Computed values

r2SCAN on r2SCAN+rVV10 geometries predicts that an O atom (in a molecule with no bond to the surface; bonded to S; one of 2 alike) of intact adsorbed MeSO3H on amorphous HfO2 with 6.7 OH per nm² (coverage 0.84 per nm²) (remark: one small patch, and a learned potential made the glass; at best metastable, as a reacted form is lower) has a Bader charge of O (ground state) of -1.32 e, a Bader charge of O (with the core hole, counting its charge) of -0.72 e, an adsorbate's gain of Bader electrons with the core hole (which overstates the charge transfer) of 0.11 and a range of the initial-state O 1s shifts over the like atoms (highest less lowest) of 0.34 eV.
r2SCAN on r2SCAN+rVV10 geometries gives an O atom (bonded to C, and to Zr of the surface; O-C 1.16 Å, O-surface Zr 2.49 Å; one of 2 alike) of intact adsorbed dicobalt hexacarbonyl tert-butylacetylene on clean m-ZrO₂(1̄11) (adsorbate coverage of 0.75 per nm²) (remark: at best metastable, as a reacted form is lower; less sure, as electrons probably drifted into a level that the hole pulls down) a Bader charge of O (with the core hole, counting its charge) of -0.75 e and an adsorbate's gain of Bader electrons with the core hole (which overstates the charge transfer) of 0.13.
r2SCAN on r2SCAN+rVV10 geometries predicts that a surface O atom (bonded to C and Si, and to Al of the adsorbate; 0.9 Å below the adsorbate-free surface's top heavy atom) beside reacted AlMe3 (split into C2H6Al (on O) and C2H6 (with CH3 from the slab, with no bond to the surface)) on (101) surface of α-cristobalite SiO₂ with OCH₃ at a coverage of 4.9 nm⁻² (adsorbate coverage of 0.61 per nm²) (remark: other products may be lower) has a Bader charge of O (ground state) of -1.45 e and a Bader charge of O (with the core hole, counting its charge) of -0.84 e.